Simulation summary

At the r2SCAN on HSE06 geometries level, Cu in an interstitial position paired with C on the O site in m-hafnium oxide (charge 0, spin 1/2, on the O site with 4 Hf at a mean 2.20 Å, about C1 symmetry, nucleus: O with 3 Hf at 2.04 to 2.14 Å, 2.65 Å from the atom with the most spin) shows a quadrupole coupling eQVzz/h of ¹⁷O of 0.68 MHz and a net spin on the atom (in its Voronoi cell) of 0.033 electrons.
At the r2SCAN on HSE06 geometries level, an O vacancy defect paired with Ti on the Mg site in magnesium oxide (charge 0, spin 1, about C4v symmetry, nucleus: O with 6 Mg at 2.10 to 2.11 Å, 4.59 Å from the atom with the most spin, mean of 4 alike) shows a quadrupole coupling eQVzz/h of ¹⁷O of -0.16 MHz and a net spin on the atom (in its Voronoi cell) of -0.004 electrons.
At the r2SCAN on HSE06 geometries level, Hf on the Al site paired with Cl on the O site in corundum (alumina) (charge +1, spin 1/2, about C1 symmetry, nucleus: O with 3 Al at 1.85 to 2.05 Å and 1 Hf at 2.18 Å, 2.18 Å from the atom with the most spin) shows a quadrupole coupling eQVzz/h of ¹⁷O of 2.18 MHz and a net spin on the atom (in its Voronoi cell) of 0.044 electrons.
At the r2SCAN on HSE06 geometries level, N on the O site paired with Cl on the O site in monoclinic zirconia [P21/c] (charge +3, spin 1/2, on the O site with 3 Zr at a mean 2.09 Å and the O site with 3 Zr at a mean 2.09 Å, about C1 symmetry, nucleus: O with 3 Zr at 2.09 to 2.19 Å, 2.68 Å from the atom with the most spin) shows a quadrupole coupling eQVzz/h of ¹⁷O of 0.60 MHz and a net spin on the atom (in its Voronoi cell) of 0.025 electrons.
At the HSE06 level, Al on Zr's site next to W on Hf's site in HfZrO4 [Pc] (polar orthorhombic phase, Hf and Zr in alternate (001) planes, charge -2, spin 3/2, about C1 symmetry, nucleus: O with 1 Hf at 2.03 Å and 2 Zr at 2.03 to 2.14 Å, 2.89 Å from the atom with the most spin) (remark: the sign means little, as η is near 1) shows a quadrupole coupling eQVzz/h of ¹⁷O of 0.74 MHz and a field-gradient asymmetry η of 0.97.
At the r2SCAN on HSE06 geometries level, Co on the Hf site in hafnium silicate [I41/amd] (charge -2, spin 3/2, about Cs symmetry, nucleus: O with 1 Si at 1.61 Å, 1 Hf at 2.16 Å and 1 Co at 2.19 Å, 2.19 Å from the atom with the most spin) (remark: the sign means little, as η is near 1) shows a quadrupole coupling eQVzz/h of ¹⁷O of 2.61 MHz.
At the r2SCAN on HSE06 geometries level, Li on the Ga site paired with Fe on the Ga site in monoclinic gallium oxide (charge 0, spin 5/2, on the Ga site with 4 O at a mean 1.84 Å and the Ga site with 6 O at a mean 2.00 Å, about C1 symmetry, nucleus: O with 2 Ga at 1.85 to 1.97 Å and 1 Fe at 1.93 Å, 1.93 Å from the atom with the most spin) shows a quadrupole coupling eQVzz/h of ¹⁷O of 5.26 MHz and a net spin on the atom (in its Voronoi cell) of 0.100 electrons.